{"formula": "AlN", "sg": "P63mc", "case": "periodically ordered alloy containing 1 B_Al per 2 Al lattice sites, wurtzite structure, neutral AlBN2 cell of symmetry P3m1, B fills whole (0001) planes, in tension along [0001], other stresses relaxed", "xc": "r2SCAN", "transverse strain (along [2-1-10], at 15% tensile strain) [%]": -1.4, "transverse strain (along [2-1-10], at 16.2% tensile strain) [%]": -1.5, "transverse strain (along [2-1-10], at 17.5% tensile strain) [%]": -1.5}
{"formula": "WSi2", "sg": "I4/mmm", "case": "C11b structure, in compression along [110], other stresses relaxed", "xc": "r2SCAN", "remark": "past the first instability in r2SCAN", "transverse strain (along [001], at 16% compressive strain) [%]": 6.6, "transverse strain (along [001], at 17.4% compressive strain) [%]": 8.7, "transverse strain (along [001], at 18% compressive strain) [%]": 9.6, "transverse strain (along [001], at 19% compressive strain) [%]": 11.3, "transverse strain (along [001], at 20% compressive strain) [%]": 13.9}
{"formula": "CoSi2", "sg": "Fm-3m", "case": "fluorite-type structure, under a constant hydrostatic tension of 2 GPa, in tension along [111], other stresses relaxed, stress and strain counted from the hydrostatic state", "xc": "r2SCAN", "remark": "the structure may change to another form before the highest stress", "transverse strain (perpendicular to the load and to [1-10], at 22.5% tensile strain) [%]": -4.9}
{"formula": "Cu", "sg": "Fm-3m", "case": "in compression along [100], other stresses relaxed", "xc": "r2SCAN", "transverse strain (along [010], at 8% compressive strain) [%]": 4.0, "transverse strain (along [010], at 8.3% compressive strain) [%]": 4.2, "transverse strain (along [010], at 8.6% compressive strain) [%]": 4.4, "transverse strain (along [010], at 10% compressive strain) [%]": 5.2, "transverse strain (along [010], at 12% compressive strain) [%]": 6.5}
{"formula": "GaAs", "sg": "F-43m", "case": "in tension along [211], other stresses relaxed", "xc": "r2SCAN", "transverse strain (perpendicular to the load and to [01-1], at 1% tensile strain) [%]": -0.1, "transverse strain (perpendicular to the load and to [01-1], at 2.5% tensile strain) [%]": -0.4, "transverse strain (perpendicular to the load and to [01-1], at 5% tensile strain) [%]": -0.8, "transverse strain (perpendicular to the load and to [01-1], at 7.5% tensile strain) [%]": -1.2, "transverse strain (perpendicular to the load and to [01-1], at 10% tensile strain) [%]": -1.7, "transverse strain (perpendicular to the load and to [01-1], at 12.5% tensile strain) [%]": -2.0}
{"formula": "Si", "sg": "Fd-3m", "case": "under a constant hydrostatic tension of 2 GPa, in tension along [111], other stresses relaxed, stress and strain counted from the hydrostatic state", "xc": "r2SCAN", "transverse strain (along [1-10], at 15% tensile strain) [%]": -1.2, "transverse strain (along [1-10], at 17.5% tensile strain) [%]": -1.2, "transverse strain (along [1-10], at 20% tensile strain) [%]": -1.3}
{"formula": "C", "sg": "Fd-3m", "case": "periodically ordered alloy containing 1 Sn_C per 16 C lattice sites, neutral C15Sn cell of symmetry F-43m, in tension along [111], other stresses relaxed", "xc": "r2SCAN", "transverse strain (along [1-10], at 1% tensile strain) [%]": -0.2, "transverse strain (along [1-10], at 2.5% tensile strain) [%]": -0.6, "transverse strain (along [1-10], at 3.8% tensile strain) [%]": -0.9, "transverse strain (along [1-10], at 4.4% tensile strain) [%]": -1.0, "transverse strain (along [1-10], at 5% tensile strain) [%]": -1.2, "transverse strain (along [1-10], at 5.6% tensile strain) [%]": -1.4}
{"formula": "GaN", "sg": "P63mc", "case": "wurtzite structure, under a constant hydrostatic pressure of 8 GPa, in tension along [0001], other stresses relaxed, stress and strain counted from the hydrostatic state", "xc": "r2SCAN", "transverse strain (along [2-1-10], at 1% tensile strain) [%]": -0.2, "transverse strain (along [2-1-10], at 2.5% tensile strain) [%]": -0.5, "transverse strain (along [2-1-10], at 5% tensile strain) [%]": -1.0, "transverse strain (along [2-1-10], at 7.5% tensile strain) [%]": -1.3, "transverse strain (along [2-1-10], at 10% tensile strain) [%]": -1.6, "transverse strain (along [2-1-10], at 12.5% tensile strain) [%]": -1.7}